δ′-Ti₂N in I4₁/amd, (1 0 1) facet, 3.7-Å-thick slab / HISS (remark: doubtful: it includes the strain energy of another functional's geometry) / surface energy per unit area: 2.6 J m⁻²
C2 Fe2 La1 in Fddd, (0 1 0) facet, 8.5-Å-thick slab / optB88-vdW (remark: doubtful: it includes the strain energy of another functional's geometry) / surface energy per unit area: 1.6 J m⁻²